Computed values

| Crystal | Space group | Theory | Average volume per atom [Å³ per atom] |
|---|---|---|---|
| cadmium aluminum chloride (CdAlCl4) | P-1, No. 2 | SCAN+rVV10 | 26.4 |
| intermetallic TiNbCu4 | Immm, No. 71 | PET-OMat-S (machine-learned potential) | 13.6 |
| Fe2BC | Amm2, No. 38 | r2SCAN meta-GGA | 8.3 |
| intermetallic MgZrAuZn | F-43m, No. 216 | MS-PBEl | 18.1 |